{"formula": "chalcopyrite AgInSe2", "sg": "I-42d", "case": "neutral indium antisite on the silver site, 32-site supercell", "xc": "PBE+D3(BJ)", "computed energy of the lowest unoccupied state relative to the highest occupied state [eV]": 0.000}
{"formula": "Cd5Zn5S2Te8", "sg": "P1", "case": "neutral zinc vacancy (site 5 of 5), 40 atoms per supercell, pure elements as reference", "xc": "r2SCAN meta-GGA", "remark": "doubtful", "E_f [eV]": 2.42}
{"formula": "Rb2PtI6", "sg": "Fm-3m", "xc": "r2SCAN meta-GGA", "Voigt–Reuss–Hill shear modulus [GPa]": 5.89, "modulus of elasticity (Hill average) [GPa]": 15.20, "elastic stiffness c11 [GPa]": 17.14, "elastic stiffness c12 [GPa]": 9.43, "elastic stiffness c44 [GPa]": 7.84, "Hill-averaged Poisson ratio": 0.289}
{"formula": "Si2N2O", "case": "(010) slab, approx. thickness 8 Å, P instead of the outermost N", "xc": "HSE06@PBE", "electron affinity (EA) [eV]": 3.54}
{"formula": "Hf3S4Se2", "case": "sheet", "xc": "HSE06@PBE", "computed largest energy gap near the Fermi level [eV]": 1.667, "computed energy of the lowest unoccupied state relative to the highest occupied state [eV]": 1.667}
{"formula": "Mn2V2O7", "sg": "C2/m", "case": "neutral O vacancy (3-fold site), 33-atom cell", "xc": "GGA-PBEsol", "maximum host-atom displacement Δr_max [Å]": 0.372}
{"formula": "AuAg", "sg": "R-3m", "case": "zinc dopant on a gold site, x_Zn = 6.25%", "xc": "DFT-LDA", "DOS within ~0.4 eV of EF [states/eV per atom]": 0.286}
{"formula": "Ga2NP", "sg": "Pmn21", "case": "(100) surface, 5.2 Å film", "xc": "GGA-PBE", "computed band gap Eg [eV]": 1.57}
{"formula": "VW4Ge3Si7", "sg": "Cm", "xc": "MS2", "remark": "doubtful: the average over energy may be far from the value at the Fermi level itself, and can even change the other way", "DOS within ~0.4 eV of EF [states/eV per atom]": 0.235}
{"formula": "InGaPAs", "sg": "P3m1", "xc": "HSE03", "computed largest energy gap near the Fermi level [eV]": 1.056, "computed energy of the lowest unoccupied state relative to the highest occupied state [eV]": 1.056}
{"formula": "Mo2Te3S", "sg": "Cm", "xc": "rVV10", "computed smallest direct gap [eV]": 0.904}
{"formula": "stannite CuZn2GaSe4", "sg": "I-42m", "case": "magnesium dopant on a copper site, 1/4 substitution", "xc": "SevenNet-l3i5 (machine-learned potential)", "substitution energy E_sub [eV]": -1.57}
{"formula": "InGa3Al2P2As4", "sg": "P1", "case": "neutral aluminum vacancy (site 3 of 4), 24-site supercell", "xc": "r2SCAN meta-GGA", "remark": "doubtful: the moment doesn't fit the electron count, so bands are partly filled on this k-mesh", "total magnetic moment per cell [Bohr magnetons]": 0.749, "maximum site-projected spin moment [Bohr magnetons]": 0.143}
{"formula": "Mg2PCl", "sg": "P3m1", "case": "(11-20) surface plane, 9.9 Å thick film", "xc": "GGA-PBE", "avg. NN distance rNN [Å]": 2.491, "slab thickness d between the centres of the outermost atoms [Å]": 8.929, "closest atom–atom distance [Å]": 2.442}
{"formula": "SrH2", "sg": "Fm-3m", "case": "(111) surface plane, 13.5 Å thick film", "xc": "PET-OMAD-S (machine-learned potential)", "surface energy σ [J/m2]": 0.37}
{"formula": "Sb2S3", "sg": "C2/m", "case": "neutral Sb vacancy (5-fold site), 30-atom cell, Sb-rich", "xc": "PBE+D3(BJ)", "E_f [eV]": 1.80}
{"formula": "HfO2", "sg": "Pca21", "case": "neutral H interstitial, 24-atom cell", "xc": "TPSS", "computed largest energy gap near the Fermi level [eV]": 4.384, "computed energy of the lowest unoccupied state relative to the highest occupied state [eV]": 0.000, "observed": "undoped HfO2 (phase not stated): band gap = 5.55 eV"}
{"formula": "Ga4AlP4As", "sg": "Cm", "case": "neutral gallium vacancy (site 3 of 4), 30-site supercell", "xc": "GGA-PBEsol", "computed largest energy gap near the Fermi level [eV]": 1.317, "computed energy of the lowest unoccupied state relative to the highest occupied state [eV]": 0.000}
{"formula": "Ta2WMoP4", "sg": "Amm2", "case": "neutral carbon interstitial defect, 24-site supercell", "xc": "GGA-PBE", "DOS within ~0.4 eV of EF [states/eV per atom]": 0.327}
{"formula": "MnNi2TiO6", "sg": "R3", "xc": "GGA-PBEsol", "maximum site-projected spin moment [Bohr magnetons]": 2.359}
{"formula": "In2Ga3As5", "sg": "Cm", "case": "(010) surface plane, 6.2 Å thick film", "xc": "HSE06 hybrid DFT", "computed smallest direct gap [eV]": 1.346, "observed": "Ga0.6In0.4As (alloy, F-43m): band gap = 0.9 eV (polycrystal, direct, n-type, extrapolated to 0 K, optical absorption)"}
{"formula": "CaZn5O6", "sg": "P3m1", "xc": "HSEsol", "computed largest energy gap near the Fermi level [eV]": 2.403, "computed energy of the lowest unoccupied state relative to the highest occupied state [eV]": 2.403}
{"formula": "Mg2Sn", "sg": "P-62m", "case": "(10-10) surface, 14.6 Å film", "xc": "PET-MAD-S 1.6 (machine-learned potential)", "surface energy σ [J/m2]": 0.56}
{"formula": "delafossite PdCoO2", "sg": "R-3m", "case": "(11-20) surface, 7.0 Å film", "xc": "GGA-PBEsol", "surface energy σ [J/m2]": 1.75}
{"formula": "SnGePBr", "case": "sheet", "xc": "HSEsol", "valence band maximum below the vacuum level [eV]": 5.51}
{"formula": "zinc blende SiC", "case": "neutral silicon vacancy, 32-site supercell", "xc": "GGA-PBE", "total magnetic moment per cell [Bohr magnetons]": 2, "maximum site-projected spin moment [Bohr magnetons]": 0.139}
{"formula": "MgGeO3", "sg": "C2/m", "case": "(001) surface plane, 17.2 Å thick film", "xc": "GGA-PBE", "valence band maximum below the vacuum level [eV]": 6.26}
{"formula": "Th2Ga", "sg": "I4/mcm", "case": "(100) surface plane, 11.2 Å thick film", "xc": "r2SCAN meta-GGA", "remark": "doubtful", "DOS within ~0.2 eV of EF [states/eV per atom]": 1.151}
{"formula": "zinc-blende GaN", "sg": "F-43m", "case": "neutral N interstitial, 32-atom cell", "xc": "GGA-PBE", "maximum host-atom displacement Δr_max [Å]": 0.646}
{"formula": "LiGdSe2", "sg": "R-3m", "case": "(11-20) surface plane, 8.1 Å thick film", "xc": "GGA-PBEsol", "net magnetic moment μ [μ_B/atom]": 1.75}
{"formula": "CoNi2Al3", "sg": "P-3m1", "case": "Ga substituting for Co, 1 in 6", "xc": "GGA-PBEsol", "a-axis lattice constant [Å]": 4.056, "c [Å]": 4.971, "mean distance between the dopant and its 8 nearest neighbours [Å]": 2.598, "relative change in mean atomic volume [%]": 1.813}
{"formula": "WMoN2", "sg": "I4mm", "case": "(110) surface plane, 6.0 Å thick film", "xc": "GGA-PBE", "DOS within ~0.2 eV of EF [states/eV per atom]": 0.341}